Calculated properties

Co₂B(211)/As₂Te₃(201) was studied in r2SCAN+rVV10 with HSE06 band edges (remark: this method failed a lab check: a barrier's change between two metals on one substrate), where its φBn equals 0.32 eV and its φBp equals 0.35 eV.
Within r2SCAN with HSE06 band edges, Al/β-Ga₂O₃(100) (remark: this method failed its lab check) is found to have a φBn of -0.26 eV and a φBp of 4.45 eV.
Within r2SCAN+rVV10 with HSE06 band edges, NbAs(101)/Y₃Al₅O₁₂(110) (remark: this method failed a lab check: a barrier's change between two metals on one substrate) is found to have a φBn of 2.29 eV and a φBp of 3.96 eV.
Within r2SCAN+rVV10 with HSE06 band edges, IrSi(101)/Cu₂CdSiSe₄(010) (remark: this method failed a lab check: a barrier's change between two metals on one substrate) is found to have a φBn of 0.64 eV and a φBp of 0.93 eV.
Nb₂Se₃/GaN(0001̄) was studied in r2SCAN with HSE06 band edges (remark: this method failed its lab check), where its φBn equals 0.61 eV and its φBp equals 2.54 eV.
Within r2SCAN+rVV10 with HSE06 band edges, YTaO₄(1̄11) (M′-fergusonite type) covered by Pd(111) is found to have a φBn of 2.55 eV.
CoSi₂/AlGaAs₂(001) was studied in r2SCAN with HSE06 band edges (remark: this method failed a lab check: a barrier's change between two contacts on one III–V crystal; this method failed a lab check: a barrier's change between two nitrides or other such compounds on Si or Ge), where its φBn equals 1.00 eV and its φBp equals 0.73 eV.
Within r2SCAN with HSE06 band edges, Ti₅Si₃/Ge(001) is found to have a φBn of 0.55 eV and a φBp of 0.10 eV.